DFT results

InCuSbTe4 [Imma] / PBEsol+D3(BJ) / calculated E_gap: 0.00 eV
C12H12CrO6 [R3], at 1.5 GPa / PET-OMAD-S+D3(BJ) (machine-learned potential) / softest optical mode frequency at q = 0 (negative if unstable): 84.21 1/cm
Ir6LiAl5 [Cmmm], +0.5% uniaxial strain along [001] / DFT (r2SCAN) (remark: doubtful) / strain energy per atom: 0.314 meV/atom
Cd3Ni2Zr [P6/mmm] / PET-OMat-S (machine-learned potential) / heat of formation: 0.09 eV per atom
Sc4CuSeS2 [P2/m], on the lattice of Y4CuSeS2 / DFT (r2SCAN) / mean nearest-neighbor separation: 2.772 angstrom / ⟨d⟩ from the Sc site to its 6 NNs: 2.821 angstrom
PbSr2Ba3O6 [C2], on the lattice of Ba3Sr2CaO6 / hybrid DFT (HSE06) / calculated minimum direct band gap: 3.704 eV
Ir2BC [P-6m2] / SevenNet-l3i5 (machine-learned potential) / average volume per atom: 11.0 A^3/atom
CrNb3C2N2 [P3m1] / MS-B86bl (remark: doubtful: it includes the strain energy of another functional's geometry) / heat of formation: -0.53 eV per atom
CuFeNi4 [Pmmm] / MACE-MPA-0 (machine-learned potential) / softest optical mode frequency at q = 0 (negative if unstable): 88.81 1/cm
VMoS2Se2 [P-6m2] / HSE06+D3(BJ) / average volume per atom: 17.6 A^3/atom
AgCuHgGeS4 [I-4], -2% uniaxial strain along [100] / DFT (r2SCAN) / average volume per atom: 21.3 A^3/atom
La2Rh2SiGeN2 [Imma] / PBEsol+DMFT / maximum long-time d-shell magnetic moment in the paramagnetic phase: 0.011 μ_B / highest instantaneous on-site magnetic moment of the d electrons: 1.168 μ_B / quasiparticle mass enhancement: 1.029
Cu2ScLuO2Se2 [P4mm], at 10 GPa / DFT (r2SCAN) / calculated E_gap: 1.76 eV
Ni8MoV [P4/m], -0.8% uniaxial strain along [100] / PET-OMat-S (machine-learned potential) / average volume per atom: 11.3 A^3/atom
C2F4 (tetrafluoroethylene) [P21/c], at 4 GPa / GW (G0W0 from r2SCAN) / calculated minimum direct band gap: 9.282 eV
FeCo6Ge [P-6m2] / PET-OMat-S (machine-learned potential) / compression modulus: 120 GPa